Calculated properties

Calculations on Cl substituting for Se in 2H-NbSe2 (P63/mmc) (1 in 16) with PET-OMat-S (machine-learned potential) (remark: doubtful: it includes the strain energy of another functional's geometry) yield an energy of substitution of -0.93 eV.

With r2SCAN+D3(BJ), we obtain for the point defect Cl_O in LaTiO3 (lanthanum titanium trioxide) (R-3c, #167) (1 out of 18) an energy of substitution of 4.58 eV.

Calculations on Sb substituting for Sn in NbMoSn4 (I4/mcm) (1 in 16) with HSE06 yield an energy of substitution of -0.29 eV.

With r2SCAN, we obtain for the point defect Al_Ge in Ge2 Ni2 Zr1 (I4/mmm, #139) (1 out of 10) an energy of substitution of 0.11 eV.

Calculations on Li substituting for Si in Ir2Si (Pnma) (1 in 8) with PBEsol yield an energy of substitution of 1.43 eV.

With r2SCAN+SOC, we obtain for the point defect Al_Ge (next to 4 Ge and 4 Hf) in Ag1 Ge2 Hf1 (P4/nmm, #129) (1 out of 16) (remark: doubtful: it includes the strain energy of another functional's geometry) an energy of substitution of -0.04 eV.

Calculations on the point defect In_Mg (13-fold site) in Ag2 Mg3 Rh1 (P4/mmm, #123) (1 out of 12) with r2SCAN yield an energy of substitution of -0.13 eV.

With HSE06, we obtain for the point defect B_Ga (site 2 of 2) in Ca1 Ga4 O7 (C2/c, #15) (1 out of 16) an energy of substitution of -0.54 eV.

Calculations on the point defect Rb_Ra in As3 Ra1 (C2/m, #12) (1 out of 8) with r2SCAN+SOC (remark: doubtful: it includes the strain energy of another functional's geometry) yield an energy of substitution of 1.41 eV.

With PBEsol, we obtain for the point defect Zn_Co (4-fold site) in Co2P (dicobalt phosphide) (P-62m, #189) (1 out of 18) an energy of substitution of 1.44 eV.

With LDA, we obtain for the point defect Cu_Mg in MgB4 (magnesium tetraboride) (Pnma, #62) (1 out of 8) (remark: doubtful: it includes the strain energy of another functional's geometry) an energy of substitution of 1.78 eV.

With PBEsol, we obtain for the point defect Al_Sn (site 2 of 2) in ordered Sn0.25Si0.25Ge0.5 (Pmc2_1, #26) (1 out of 8) (remark: doubtful) an energy of substitution of -0.07 eV.